1. Ir3 supported on Si(100)-2×1 saturated with NH2 and H (one of each per dimer, all NH2 on the same side of the row), putative ground state, reactive adsorption included: DFT (PBEsol) (remark: the same calculation in r2SCAN+rVV10 missed its lab check; an atom lies within the surface; may include a change of the surface itself; it reacts with the surface, and a lower structure may well be missing) cluster binding energy per atom vs. separated adatoms on the surface (positive = bound) 0.45 eV
2. substrate-free film of 16 cation layers cut parallel to (11-20) from a wurtzite-type AlN crystal (P63mc), clean surface: PBEsol on r2SCAN+rVV10 geometries (remark: not checked against measurements) surface energy (mean of both faces) 2.44 J/m2, formation energy E_f with respect to bulk wurtzite (P63mc) 254.4 meV per cation, magnitude of the vacuum potential step across the slab 0.00 eV
3. α-SnO, oxygen–tin divacancy, in the q = 0 charge state: DFT (r2SCAN) ⟨q_Bader⟩ over 2 Sn atoms at 3.9 Å from the defect centre 1.31 e, ⟨q_Bader⟩ over 3 Sn atoms at 4.7 Å from the defect centre 1.32 e, net atomic charge from Bader analysis for one O atom 4.8 Å from the center of the defect -1.32 e, net atomic charge from Bader analysis for one O atom 5.1 Å from the center of the defect -1.31 e, net atomic charge from Bader analysis for one Sn atom 5.3 Å from the center of the defect 1.30 e
4. gas-phase reaction SiMe3(NHSiMe3) + NH3 → SiMe2(NH2)(NHSiMe3) + CH4: ωB97M(2)//PBE0-D3(BJ) (remark: not checked against measurements; the barrier from the reactants' complex may be much higher) enthalpy of activation at 298 K (one step, relative to separated reactants) 207.8 kJ/mol